Computed values

We ran rev-vdW-DF2 on the band of the O-H stretch of weakly hydrogen-bonded OH bonded to Si (one mode per cell) at the reacting site after the step O-H* + O-Hf(NEtMe)3* → (O)2Hf(NEtMe)2* + HNEtMe (earlier: Hf(NEtMe)4 binds at O-H and loses NEtMe as HNEtMe) on a-SiO2 (4.1 OH/nm²) (1.5 nm² surface cell) (remark: one small patch, and a learned potential made the glass; the product may have lower forms) and found that its average interatomic distance in the bonds that stretch is 0.976 Å.